Task: estimate the r²SCAN result for LaPdSi [No. 109].
Answer: G 33.0 GPa, Young's modulus of elasticity 89.1 GPa, Poisson's ratio 0.35, mass per unit volume 6.75 g cm⁻³, bulk modulus under hydrostatic loading 98.5 GPa and A^U 0.11

Q: What does r²SCAN give for Zr2ON2 [P1]?
A: The G is 98.9 GPa, the Young's modulus of elasticity is 257 GPa, the Poisson's ratio is 0.30, the mass per unit volume is 5.76 g cm⁻³, the bulk modulus under hydrostatic loading is 212 GPa and the A^U is 0.03.